Simulation summary

* an O vacancy with 2 N in place of 2 O beside it near the interface of amorphous Al2O3 on amorphous InGa3Zn2O8, 0.3 Å into the amorphous InGa3Zn2O8 from interface 1: HISS (remark: one site in one model; a metastable level in HSE06; involves a charge at which two N have bonded as N2 or its anion; the defect moves or rebonds away from this site; includes a wider rearrangement of the stack; an unsure charge correction; the same calculation in HSE06 missed its lab check) (+6/+5) charge transition level above the VBM of amorphous InGa3Zn2O8 2.36 eV
* In replacing Hf near the interface of an amorphous HfO2 layer on amorphous InGa3Zn2O8, site in the amorphous HfO2 film, 0.6 Å off interface 2, CN = 6 (O): HISS (remark: one site in one model; a metastable level in HSE06; includes a wider rearrangement of the stack; involves a charge at which the stack's own anions bond to each other; not converged with the cell's size; the same calculation in HSE06 missed its lab check) (+1/0) charge transition level above the VBM of amorphous InGa3Zn2O8 2.95 eV